Within GGA-PBE, hexagonal-diamond Ge in P63/mmc (+0.75% biaxial strain in the (0001) plane) is found to have an energy relative to the unstrained cell of 0.972 meV/atom and a mean in-plane stress, positive in tension of 0.974 GPa. Within GGA-PBEsol, AgBiO2 in P4mm (at 1.5 GPa) is found to have a lowest optical phonon at the zone centre (negative if imaginary) of 97.20 cm⁻¹. TiZrGe2 in Cmmm (at 5 GPa) was studied in r²SCAN, where its density of states within about 0.2 eV of the Fermi level equals 0.399 states/eV per atom and its mean Fermi velocity equals 3.871 10⁵ m/s. Within GGA-PBE, orthorhombic MgZn2O3 in No. 36 (biaxially strained by +2% in the (010) plane) (remark: doubtful) is found to have a hole mass (harmonic mean over directions) of 0.768 m_e.